formula	symmetry	system	method	remark	result
hexagonal CaHgSn	P6₃mc, No. 186	(101̄0) facet, 16.6 Å thin film	BEEF-vdW	-	work function φ 4.25 eV
trigonal dipotassium sulfite (K₂SO₃)	P3̄m1, No. 164	Cl_O, on 1 of 18 sublattice sites	PBEsol+D3(BJ)	doubtful: it includes the strain energy of another functional's geometry	substitutional energy 2.15 eV
tetragonal MoAl	P4/nmm, No. 129	(100) facet, 6.4 Å thin film	DFT (PBEsol)	-	surface energy σ 2.78 J m⁻²
monoclinic Sc₄Zr	C2/m, No. 12	Ti_Sc, on 1 of 24 sublattice sites	DFT (r2SCAN)	-	substitutional energy 0.30 eV
tetragonal silver aluminium diselenide (AgAlSe₂)	P4₂/m, No. 84	(101) facet, 17.2 Å thin film	DFT (r2SCAN)	-	surface energy σ 0.37 J m⁻²
Ga2AlP3	Cc	-	DFT (PBEsol)	-	mean atomic volume 20.2 Å^3/atom
trigonal SnPt₂Se₆	P3̄1m, No. 162	two-dimensional (2D) nanosheet, number of layers: 1	mBEEF	doubtful	direction-averaged hole mass m_h (harmonic mean) 0.673 m₀
orthorhombic CaAg₂TeSe₄	Imma, No. 74	(110) facet, 11.3 Å thin film	DFT (r2SCAN)	-	avg. NN distance r_NN 2.710 Å; distance between the top and bottom atomic planes of the slab 9.244 Å; shortest interatomic distance 2.548 Å
K2NiF4-type Sr₂VO₄	-	-	hybrid DFT (HSE06)	-	max. atomic spin moment m_s 0.960 μ_B
tetragonal SrCuSF	P4/nmm, No. 129	Se_F, on 1 of 8 sublattice sites	DFT (r2SCAN)	-	cell parameter a 4.028 Å; cell length c 8.816 Å; avg. dopant–NN distance (4 neighbors) 2.728 Å; lattice volume change on a per-atom basis 6.641 %
rhombohedral cadmium dibromide (CdBr₂)	R3̄m, No. 166	two-dimensional (2D) nanosheet, layer count 2	HSE12s	-	computed E_g^dir 4.459 eV; direction-averaged hole mass m_h (harmonic mean) 0.982 m₀
tetragonal K₂TiFeO₆	P4mm, No. 99	-	DFT (r2SCAN)	doubtful	density of electronic states g(E) within roughly 0.4 eV on either side of the Fermi level 0.130 states/eV per atom; spin polarisation of the electronic states near the Fermi level 22.87 %
tetragonal HfTaC₂	P4/nmm, No. 129	(110) facet, 11.3 Å thin film	DFT (r2SCAN)	-	surface energy σ 1.67 J m⁻²
orthorhombic Rb₂PtTe₂	Immm, No. 71	(100) facet, 8.0 Å thin film	hybrid DFT (HSE06)	doubtful: it includes the strain energy of another functional's geometry	surface energy σ 0.69 J m⁻²
tetragonal MgNiP	P4/nmm, No. 129	-	DFT (PBEsol)	-	E_f -0.65 eV per atom
triclinic SiSbTe₂S	P1, No. 1	-	rev-vdW-DF2	-	mean atomic volume 29.5 Å^3/atom